Calculated properties

compound  symmetry  functional  mixing energy relative to AsSBr and AsSeBr in the P21/m structure [meV per atom]
As2SeSBr2  Pm  r²SCAN+D3(BJ)  2.576